{"compound": "monoclinic ordered Sr₀.₇₅Ca₀.₂₅SnO₃", "space_group": "Pm, No. 6", "system": "n-type conduction", "method": "r2SCAN + spin-orbit coupling", "thermoelectric power (TEP) at 600 K with doping of 1e+18 per cubic centimetre [μV K⁻¹]": -460, "thermoelectric power (TEP) at 600 K with doping of 1e+19 per cubic centimetre [μV K⁻¹]": -266, "thermoelectric power (TEP) at 600 K with doping of 1e+20 per cubic centimetre [μV K⁻¹]": -101}